Computed values

BiLiNa$_2$I$_6$ [R3, no. 146]; r2SCAN+rVV10; mean Bader basin volume (Na): 9.8 Å³; mean Bader basin volume (Li): 4.4 Å³; mean Bader basin volume (Bi): 24.3 Å³; mean Bader basin volume (I): 52.8 Å³
C30H26Cu3N4O10 [P-1]; r2SCAN+rVV10; mean Bader basin volume (N): 11.5 Å³; mean Bader basin volume (H): 6.1 Å³; mean Bader basin volume (Cu): 10.1 Å³; mean Bader basin volume (C): 9.8 Å³; mean Bader basin volume (O): 14.1 Å³
Ru$_2$MgLa$_2$ [C2/c, no. 15]; r2SCAN; mean Bader basin volume (La): 23.9 Å³; mean Bader basin volume (Mg): 8.2 Å³; mean Bader basin volume (Ru): 30.3 Å³
CeAg3Br7 [Cm]; r2SCAN+rVV10; mean Bader basin volume (Ag): 22.0 Å³; mean Bader basin volume (Ce): 19.1 Å³; mean Bader basin volume (Br): 35.4 Å³
CrScAs$_2$ [R$\bar{3}$m, no. 166]; r2SCAN; mean Bader basin volume (Sc): 11.0 Å³; mean Bader basin volume (Cr): 11.3 Å³; mean Bader basin volume (As): 25.8 Å³
SnZn$_5$Mg$_6$ [Immm, no. 71]; r2SCAN; mean Bader basin volume (Mg): 6.9 Å³; mean Bader basin volume (Zn): 28.4 Å³; mean Bader basin volume (Sn): 37.4 Å³
AlCuCoNb [F$\bar{4}$3m, no. 216]; r2SCAN; mean Bader basin volume (Nb): 13.9 Å³; mean Bader basin volume (Co): 17.0 Å³; mean Bader basin volume (Cu): 14.8 Å³; mean Bader basin volume (Al): 8.0 Å³
Ag$_9$Pd$_4$Sc$_{11}$ [Cmmm, no. 65]; r2SCAN; mean Bader basin volume (Sc): 11.8 Å³; mean Bader basin volume (Pd): 24.0 Å³; mean Bader basin volume (Ag): 26.2 Å³
PtLuGe [Pnma, no. 62]; r2SCAN; mean Bader basin volume (Lu): 14.1 Å³; mean Bader basin volume (Pt): 24.3 Å³; mean Bader basin volume (Ge): 17.1 Å³
K$_2$H$_2$P$_2$O$_6$·H$_2$O [P2$_1$/c, no. 14]; r2SCAN; mean Bader basin volume (K): 20.4 Å³; mean Bader basin volume (H): 1.6 Å³; mean Bader basin volume (P): 5.7 Å³; mean Bader basin volume (O): 18.9 Å³
Pa$_2$CaBa$_3$N$_6$ [C2/m, no. 12]; r2SCAN; mean Bader basin volume (Ba): 24.0 Å³; mean Bader basin volume (Ca): 12.9 Å³; mean Bader basin volume (Pa): 17.4 Å³; mean Bader basin volume (N): 16.7 Å³
RhIrGe2 [Pmn21]; r2SCAN; mean Bader basin volume (Rh): 16.3 Å³; mean Bader basin volume (Ir): 18.8 Å³; mean Bader basin volume (Ge): 13.2 Å³
Ba$_3$Ge$_2$Sb$_2$ [Immm, no. 71]; r2SCAN+rVV10; mean Bader basin volume (Ba): 30.9 Å³; mean Bader basin volume (Ge): 30.1 Å³; mean Bader basin volume (Sb): 46.0 Å³
La$_2$B$_4$O$_9$ [P$\bar{1}$, no. 2]; r2SCAN; mean Bader basin volume (La): 17.6 Å³; mean Bader basin volume (B): 1.2 Å³; mean Bader basin volume (O): 12.8 Å³
GaRu$_2$Ge [P4/mmm, no. 123]; r2SCAN; mean Bader basin volume (Ru): 15.6 Å³; mean Bader basin volume (Ga): 10.5 Å³; mean Bader basin volume (Ge): 12.2 Å³
Ag$_2$GeSiS$_4$ [Pmn2$_1$, no. 31]; r2SCAN; mean Bader basin volume (Ag): 21.3 Å³; mean Bader basin volume (Ge): 20.3 Å³; mean Bader basin volume (Si): 6.0 Å³; mean Bader basin volume (S): 26.3 Å³
Mn$_{12}$O$_5$F$_{19}$ [P1, no. 1]; r2SCAN+U; mean Bader basin volume (Mn): 9.2 Å³; mean Bader basin volume (O): 13.9 Å³; mean Bader basin volume (F): 13.4 Å³
ScTaFe2 [P4/mmm]; r2SCAN; mean Bader basin volume (Sc): 10.5 Å³; mean Bader basin volume (Ta): 14.5 Å³; mean Bader basin volume (Fe): 16.8 Å³
InNi$_2$Ca$_2$ [Cmmm, no. 65]; r2SCAN; mean Bader basin volume (Ca): 14.4 Å³; mean Bader basin volume (Ni): 21.2 Å³; mean Bader basin volume (In): 35.6 Å³
Ba6PS2I3 [C2/m]; r2SCAN+rVV10; mean Bader basin volume (Ba): 29.9 Å³; mean Bader basin volume (P): 42.8 Å³; mean Bader basin volume (S): 37.4 Å³; mean Bader basin volume (I): 51.1 Å³
Ca2NiPt4Si3 [P-4m2]; r2SCAN; mean Bader basin volume (Ca): 12.7 Å³; mean Bader basin volume (Ni): 12.8 Å³; mean Bader basin volume (Pt): 24.2 Å³; mean Bader basin volume (Si): 12.2 Å³
La2AgSe [Cmcm]; r2SCAN+rVV10; mean Bader basin volume (La): 25.3 Å³; mean Bader basin volume (Ag): 31.6 Å³; mean Bader basin volume (Se): 32.6 Å³
Ru$_4$NiSc$_5$ [P4/mmm, no. 123]; r2SCAN; mean Bader basin volume (Sc): 10.2 Å³; mean Bader basin volume (Ni): 19.8 Å³; mean Bader basin volume (Ru): 22.7 Å³
CuPt$_2$B [Cmcm, no. 63]; r2SCAN; mean Bader basin volume (Pt): 16.6 Å³; mean Bader basin volume (Cu): 10.2 Å³; mean Bader basin volume (B): 6.2 Å³